ZnInGaO$_4$ (IGZO) in R3m, #160, Y-on-In substitution (Y$_{\mathrm{In}}$), single-mode relaxation time approximation, ordered lattice, neutral defects, n$_{def}$ = 1e20 cm⁻³, T = 300 K | HSE06 (partly with r2SCAN force constants) + T-matrix and Boltzmann transport (remark: the same calculation in r2SCAN missed its lab check; the real, disordered material conducts heat much less well) | phonon frequency (below which 50% of the heat is carried) 1.8 THz | phonon mean free path (below which 50% of the heat is carried) 170 nm
bixbyite diindium trioxide in Ia$\bar{3}$, #206, Zr-on-In substitution (Zr$_{\mathrm{In}}$), In site with C2 symmetry, charge state +1, free-carrier scattering neglected, defect concentration 1 × 10²⁰ cm⁻³, at 300 K, within the RTA | HSE06 (partly with r2SCAN force constants) + T-matrix and Boltzmann transport (remark: the same calculation in r2SCAN missed its lab check on dopants that give free carriers; the defect's scattering is probably a little low) | phonon frequency (below which 50% of the heat is carried) 1.6 THz | phonon mean free path (below which 50% of the heat is carried) 130 nm
4H-carborundum, Zn-on-Si substitution (Zn$_{\mathrm{Si}}$), 4H, Si(h) site, neutral charge state, 2 unpaired electrons, defect concentration 1×10²⁰ cm⁻³, T = 300 K, RTA | PBEsol (partly with r2SCAN force constants) + T-matrix and Boltzmann transport (remark: the same calculation in r2SCAN missed its lab check; leaves out scattering by the defect's spin or reorientation; rough, as its electronic state depends on the k-points; sensitive to a small gap between the defect's levels) | phonon frequency (below which 50% of the heat is carried) 2.5 THz | phonon mean free path (below which 50% of the heat is carried) 1500 nm
ZB indium monophosphide, Sb-on-In substitution (Sb$_{\mathrm{In}}$), 1 × 10²⁰ cm⁻³ defects in the +1 charge state, 1 unpaired electron each, at 300 K in the relaxation time approximation, excluding scattering by free carriers | HSE06 (partly with r2SCAN force constants) + T-matrix and Boltzmann transport (remark: the same calculation in r2SCAN missed its lab check on dopants that give free carriers; the defect's scattering is probably a little low; leaves out scattering by the defect's spin or reorientation; from a small supercell, whose images affect the defect strongly) | phonon frequency (below which 50% of the heat is carried) 1.7 THz | phonon mean free path (below which 50% of the heat is carried) 190 nm
corundum (aluminum(III) oxide), C-on-Al substitution (C$_{\mathrm{Al}}$), 1E20 defects/cm3 of charge +1, C relaxes away from the ideal site, no phonon scattering by carriers, single-mode RTA, 300 K | HSE06 (partly with r2SCAN force constants) + T-matrix and Boltzmann transport (remark: the same calculation in r2SCAN missed its lab check on dopants that give free carriers; the defect's scattering is probably a little low) | phonon frequency (below which 50% of the heat is carried) 3.9 THz | phonon mean free path (below which 50% of the heat is carried) 65 nm
BN in F-43m, Y on B's site, neutral, 1e20 defects/cm³, 300 K, relaxation-time approximation | HSE06 (partly with r2SCAN force constants) + T-matrix and Boltzmann transport (remark: the same calculation in r2SCAN missed its lab check; from a small supercell, whose images affect the defect strongly) | phonon frequency (below which 50% of the heat is carried) 12 THz | phonon mean free path (below which 50% of the heat is carried) 83 nm
MgO in Fm-3m, Pb on Mg's site, neutral, 1e20 defects/cm³, 300 K, relaxation-time approximation | HSE06 (partly with r2SCAN force constants) + T-matrix and Boltzmann transport (remark: the same calculation in r2SCAN missed its lab check) | phonon frequency (below which 50% of the heat is carried) 6.7 THz | phonon mean free path (below which 50% of the heat is carried) 19 nm
zinc-blende Ge$_{0.5}$Si$_{0.5}$, Au-on-Si substitution (Au$_{\mathrm{Si}}$), single-mode RTA at T = 300 K, ordered approximant, net defect charge -1 e, 1×10²⁶ defects/m³, e-ph scattering omitted | r2SCAN + T-matrix and Boltzmann transport (remark: this method missed its lab check on dopants that give free carriers; rough, as its electronic state depends on the k-points; the real, disordered material conducts heat much less well; sensitive to a small gap between the defect's levels) | phonon frequency (below which 50% of the heat is carried) 2.3 THz | phonon mean free path (below which 50% of the heat is carried) 72 nm
zinc-blende gallium monoarsenide, V_As, BTE-RTA, T = 300 K, q = +1, n$_{def}$ = 1e20 cm⁻³, carrier-phonon scattering not included | HSE06 (partly with r2SCAN force constants) + T-matrix and Boltzmann transport (remark: the same calculation in r2SCAN missed its lab check on dopants that give free carriers; the defect's scattering is probably a little low; a lower structure may have been missed; this charge state may not be the stable one) | phonon frequency (below which 50% of the heat is carried) 1.1 THz | phonon mean free path (below which 50% of the heat is carried) 210 nm
beta-gallium sesquioxide, Ge-on-Ga substitution (Ge$_{\mathrm{Ga}}$), tetrahedral Ga site, +1 charge state, free-carrier scattering neglected, defect concentration 1 × 10²⁰ cm⁻³, T = 300 K, RTA | HSE06 (partly with r2SCAN force constants) + T-matrix and Boltzmann transport (remark: the same calculation in r2SCAN missed its lab check on dopants that give free carriers; the defect's scattering is probably a little low) | phonon frequency (below which 50% of the heat is carried) 2.2 THz | phonon mean free path (below which 50% of the heat is carried) 76 nm
monoclinic ZrO2 in P21/c, Ga on Zr's site, charge -1, no free-carrier scattering, 1e20 defects/cm³, 300 K, relaxation-time approximation | r2SCAN + T-matrix and Boltzmann transport (remark: this method missed its lab check on dopants that give free carriers; the defect's scattering is probably a little low; the host's anharmonic force constants fit less well than usual) | phonon frequency (below which 50% of the heat is carried) 2.7 THz | phonon mean free path (below which 50% of the heat is carried) 23 nm
wurtzite aluminium nitride, P-on-N substitution (P$_{\mathrm{N}}$), 1 × 10²⁰ cm⁻³ defects in the +1 charge state, 1 unpaired electron each, at 300 K in the relaxation time approximation, excluding scattering by free carriers | PBEsol (partly with r2SCAN force constants) + T-matrix and Boltzmann transport (remark: the same calculation in r2SCAN missed its lab check on dopants that give free carriers; the defect's scattering is probably a little low; leaves out scattering by the defect's spin or reorientation; sensitive to a small gap between the defect's levels) | phonon frequency (below which 50% of the heat is carried) 5.8 THz | phonon mean free path (below which 50% of the heat is carried) 69 nm
diamond-cubic Ge in Fd-3m, B on Ge's site, charge -1, no free-carrier scattering, 1e20 defects/cm³, 300 K, relaxation-time approximation | PBEsol (partly with r2SCAN force constants) + T-matrix and Boltzmann transport (remark: the same calculation in r2SCAN missed its lab check on dopants that give free carriers; from a small supercell, whose images affect the defect strongly; the host's gap nearly or wholly closes in this functional) | phonon frequency (below which 50% of the heat is carried) 1.1 THz | phonon mean free path (below which 50% of the heat is carried) 690 nm
zinc-blende boron monoarsenide, Cl-on-As substitution (Cl$_{\mathrm{As}}$), defect conc. 1E20/cm³, zero charge, 2 unpaired e⁻, temp. 300 K, relaxation-time approx. | HSE06 (partly with r2SCAN force constants) + T-matrix and Boltzmann transport (remark: the same calculation in r2SCAN missed its lab check; leaves out scattering by the defect's spin or reorientation; from a small supercell, whose images affect the defect strongly) | phonon frequency (below which 50% of the heat is carried) 2.6 THz | phonon mean free path (below which 50% of the heat is carried) 340 nm
diamond (carbon), substitutional N (N$_{\mathrm{C}}$), neutral charge state, 1 unpaired electron, defect concentration 1 × 10²⁰ cm⁻³, T = 300 K, RTA | r2SCAN + T-matrix and Boltzmann transport (remark: this method missed its lab check; leaves out scattering by the defect's spin or reorientation) | phonon frequency (below which 50% of the heat is carried) 8.1 THz | phonon mean free path (below which 50% of the heat is carried) 890 nm
β-trisilicon tetranitride in P6$_3$/m, #176, Sb-on-Si substitution (Sb$_{\mathrm{Si}}$), charge state -1, off-site Sb (interstitial–vacancy-like), free-carrier scattering neglected, defect concentration 1×10²⁰ cm⁻³, 300 K, RTA | HSE06 (partly with r2SCAN force constants) + T-matrix and Boltzmann transport (remark: the same calculation in r2SCAN missed its lab check on dopants that give free carriers; the defect's scattering is probably a little low; this method makes the pure crystal's conductivity far too high) | phonon frequency (below which 50% of the heat is carried) 2.7 THz | phonon mean free path (below which 50% of the heat is carried) 120 nm